DFT results

Task: estimate the HSE06 hybrid DFT result for amorphous As14Ge33Se45Si8 (remark: a learned potential made the glass).
Answer: theoretical band gap excluding tail states 1.933 eV

Q: What does HSE06 hybrid DFT give for amorphous Ge35Te65 (remark: a learned potential made the glass)?
A: The theoretical band gap excluding tail states is 1.207 eV.

Q: What does r²SCAN+D3 give for amorphous Ge21S56.9Se22.1 (remark: a learned potential made the glass)?
A: The theoretical band gap excluding tail states is 2.187 eV.

Task: estimate the HSE06 hybrid DFT result for amorphous Sb5Se25.4Si18Te51.6 (remark: a learned potential made the glass).
Answer: theoretical band gap excluding tail states 1.726 eV

Q: What does HSE06 hybrid DFT give for amorphous Ge22S78 (remark: a learned potential made the glass)?
A: The theoretical band gap excluding tail states is 3.341 eV.

Q: What does HSE06 hybrid DFT give for amorphous Ge28As21S51 (remark: a learned potential made the glass)?
A: The theoretical band gap excluding tail states is 2.356 eV.

Q: What does HSE06 hybrid DFT give for amorphous Ge28Se34.2Si15Te22.8 (remark: a learned potential made the glass)?
A: The theoretical band gap excluding tail states is 1.826 eV.

Task: estimate the HSE06 hybrid DFT result for amorphous As31Ge8Se47Si14 (remark: a learned potential made the glass).
Answer: theoretical band gap excluding tail states 2.290 eV

Task: estimate the HSE06 hybrid DFT result for amorphous Ge21S64Sb15 (remark: a learned potential made the glass).
Answer: theoretical band gap excluding tail states 2.947 eV

Q: What does HSE06 hybrid DFT give for amorphous As50Ga5S21.6Se23.4 (remark: a learned potential made the glass)?
A: The theoretical band gap excluding tail states is 2.072 eV.

Q: What does HSE06 hybrid DFT give for amorphous Ge18S57.4Se24.6 (remark: a learned potential made the glass)?
A: The theoretical band gap excluding tail states is 2.955 eV.

Q: What does HSE06 hybrid DFT give for amorphous Si19Ga14Ge7Se60 (remark: a learned potential made the glass)?
A: The theoretical band gap excluding tail states is 2.564 eV.

Task: estimate the HSE06 hybrid DFT result for amorphous As11Se72Si17 (remark: a learned potential made the glass).
Answer: theoretical band gap excluding tail states 2.558 eV

Q: What does HSE06 hybrid DFT give for amorphous As31Sb15Se54 (remark: a learned potential made the glass)?
A: The theoretical band gap excluding tail states is 2.013 eV.

Task: estimate the HSE06 hybrid DFT result for amorphous Ge28Se55.4Te16.6 (remark: a learned potential made the glass).
Answer: theoretical band gap excluding tail states 1.978 eV

Q: What does r²SCAN+D3 give for amorphous As26Si5S69 (remark: a learned potential made the glass)?
A: The theoretical band gap excluding tail states is 2.301 eV.

Task: estimate the HSE06 hybrid DFT result for amorphous Se61.6Si20Te18.4 (remark: a learned potential made the glass).
Answer: theoretical band gap excluding tail states 2.152 eV

Task: estimate the r²SCAN+D3 result for amorphous Ge38S29.4Si16Te16.6 (remark: a learned potential made the glass).
Answer: theoretical band gap excluding tail states 1.290 eV

Q: What does r²SCAN+D3 give for amorphous Ge18Se19.1Si16Te46.9 (remark: a learned potential made the glass)?
A: The theoretical band gap excluding tail states is 1.141 eV.

Q: What does HSE06 hybrid DFT give for amorphous As36Ge12Te52 (remark: a learned potential made the glass)?
A: The theoretical band gap excluding tail states is 1.367 eV.

Task: estimate the HSE06 hybrid DFT result for amorphous Ge8Sb11Se11.3Te69.7 (remark: a learned potential made the glass).
Answer: theoretical band gap excluding tail states 1.235 eV

Task: estimate the HSE06 hybrid DFT result for amorphous As45Ge14S23.4Te17.6 (remark: a learned potential made the glass).
Answer: theoretical band gap excluding tail states 1.786 eV

Q: What does r²SCAN+D3 give for amorphous Ge21Sb17Se62 (remark: a learned potential made the glass)?
A: The theoretical band gap excluding tail states is 1.700 eV.

Q: What does HSE06 hybrid DFT give for amorphous Se26.9Si16Te57.1 (remark: a learned potential made the glass)?
A: The theoretical band gap excluding tail states is 1.633 eV.

Task: estimate the r²SCAN+D3 result for amorphous Ge29Si20Se51 (remark: a learned potential made the glass).
Answer: theoretical band gap excluding tail states 1.639 eV

Q: What does HSE06 hybrid DFT give for amorphous Ge12Sb23Se20.7Si18Te26.3 (remark: a learned potential made the glass)?
A: The theoretical band gap excluding tail states is 1.501 eV.

Task: estimate the HSE06 hybrid DFT result for amorphous As12Ge10Te78 (remark: a learned potential made the glass).
Answer: theoretical band gap excluding tail states 1.264 eV

Q: What does HSE06 hybrid DFT give for amorphous As49Ga9Se31.9Te10.1 (remark: a learned potential made the glass)?
A: The theoretical band gap excluding tail states is 1.693 eV.

Q: What does HSE06 hybrid DFT give for amorphous Ge22Se78 (remark: a learned potential made the glass)?
A: The theoretical band gap excluding tail states is 2.342 eV.

Q: What does HSE06 hybrid DFT give for amorphous Ge13S7.9Sb21Te58.1 (remark: a learned potential made the glass)?
A: The theoretical band gap excluding tail states is 1.340 eV.

Q: What does HSE06 hybrid DFT give for amorphous Ga10Ge35Si8Te47 (remark: a learned potential made the glass)?
A: The theoretical band gap excluding tail states is 1.408 eV.

Task: estimate the HSE06 hybrid DFT result for amorphous Ga12Ge31Se43.3Te13.7 (remark: a learned potential made the glass).
Answer: theoretical band gap excluding tail states 1.885 eV